DFT results

Q: What does HSE06 hybrid DFT give for Ga₂Al₂N₃P in P3m1 ((0001) plane strained biaxially by +1.6%)?
A: The density of states within about 0.2 eV of the Fermi level is 0.016 states/eV per atom, the energy relative to the unstrained cell is 6.583 meV/atom and the mean in-plane stress, positive in tension is 5.061 GPa.

Q: What does DFT-LDA give for TaNb₃Mo₄ in Pmmm (+1.6% uniaxial strain parallel to [010])?
A: The density of states within about 0.2 eV of the Fermi level is 0.622 states/eV per atom.

Q: What does PBEsol+DMFT give for Mn₅Ga in Cmmm?
A: The largest lasting moment of a d shell in the paramagnet is 2.765 μB and the largest instantaneous moment of a d shell is 3.115 μB.

Q: What does AM05 give for Ta2PdAuAl2 in C2/m?
A: The formation energy is -0.38 eV per atom.

Task: estimate the HISS result for PbZn3Se3Te in Pmm2 (remark: without LO-TO splitting).
Answer: highest zone-center phonon frequency 219 cm⁻¹

Q: What does r2SCAN meta-GGA give for Ga₄AlBN₆ in R3?
A: The static dielectric constant is 9.9.

Task: estimate the DFT-LDA result for Cd₂Zn₂S₃Se in Cmm2.
Answer: formation energy -0.73 eV per atom

Q: What does r2SCAN meta-GGA give for SnPo in F-43m?
A: The formation energy is 0.13 eV per atom.

Q: What does PET-OMat-S (machine-learned potential) give for Be₂Si₂PSb₃ in C2?
A: The bulk modulus is 65 GPa.

Q: What does DFT (PBEsol) give for Ga₆As₅Sb in P3m1?
A: The volume is 23.6 Å³ per atom.

Q: What does r2SCAN meta-GGA give for Mg₃Pb₄S₇ in R-3m (+1.5% uniaxial strain parallel to [0001]) (remark: without LO-TO splitting)?
A: The highest zone-center phonon frequency is 333 cm⁻¹.

Q: What does GFN1-xTB (tight binding) give for B₂NP in P3m1 ((10-10) plane strained biaxially by +2%)?
A: The volume is 9.3 Å³ per atom.

Task: estimate the DFT (PBEsol) result for VTi₃C₄ in I4/mmm.
Answer: lowest optical phonon at the zone centre (negative if imaginary) 271.1 cm⁻¹, resistivity from phonons at 300 K (in the basal plane) 27.82 μΩ cm, resistivity from phonons at 300 K (along c) 22.48 μΩ cm, electron-phonon coupling constant λ 0.468 and electrons' mean free path at 300 K 5.448 nm

Q: What does EV93 give for Y₃Sc₂In₂N₇ in R-3m?
A: The hole mass (harmonic mean over directions) is 0.447 m_e.

Q: What does r2SCAN meta-GGA give for Ba₂CoAgC in P4/mmm?
A: The volume is 25.0 Å³ per atom.

Task: estimate the PET-OMat-S (machine-learned potential) result for CdZn₂S₂Se in I-4m2 (under an applied pressure of 3 GPa).
Answer: mean lattice thermal conductivity at 300 K 12.26 W/(m K), lattice thermal conductivity across the c axis at 300 K 13.47 W/(m K) and mean lattice thermal conductivity at 300 K with a single isotope of each element 12.79 W/(m K)

Task: estimate the MACE-MPA-0 (machine-learned potential) result for In₃Al₃P₂Sb₄ in P3m1 (at the lattice parameters of Ga₃Al₃P₂Sb₄).
Answer: lowest optical phonon at the zone centre (negative if imaginary) 26.23 cm⁻¹

Task: estimate the PET-OMat-S (machine-learned potential) result for RbMgBi in P4/nmm.
Answer: volume 37.2 Å³ per atom

Q: What does DFT (PBEsol) give for Na2Be2AsP in Imma?
A: The formation energy is -0.42 eV per atom.

Q: What does BEEF-vdW give for InGeTe2 in R-3m (-1.5% biaxial strain in the (0001) plane)?
A: The calculated band gap is 0.00 eV.

Task: estimate the rVV10 result for Ta₂Sn₂S₇Se in P3m1 (-0.75% uniaxial strain parallel to [11-20]).
Answer: lowest optical phonon at the zone centre (negative if imaginary) 17.59 cm⁻¹

Task: estimate the DFT (PBEsol) result for RbScTe₂ in P6₃/mmc ((0001) plane strained biaxially by +1.6%).
Answer: volume 33.5 Å³ per atom

Task: estimate the MACE-MPA-0 (machine-learned potential) result for RbBeAs in P-6m2.
Answer: elastic constant C44 17.53 GPa, Poisson's ratio (Hill average) 0.235, longitudinal speed of sound in a polycrystal 4.627 km/s, transverse speed of sound in a polycrystal 2.722 km/s and elastic Debye temperature 306.6 K

Task: estimate the DFT (PBEsol) result for InAl3Sb4 in Pmm2 (-1.6% uniaxial strain along [100]) (remark: without LO-TO splitting).
Answer: highest zone-center phonon frequency 329 cm⁻¹